Within PET-MAD-S 1.6+D3(BJ) (machine-learned potential), Zn2Hg2CdSe5 [R3m] (R3m order with 12% unlike pairs) is found to have a C44 of 15.93 GPa, an ω_max(Γ) of the simulation cell of 229.9 1/cm, a total energy with respect to the R3m configuration with 0% unlike-atom pairs of -0.258 meV/atom, a VRH Poisson's ratio of 0.349, a polycrystalline P-wave velocity of 3.431 km/s and a S-wave velocity of the polycrystalline material of 1.650 km/s.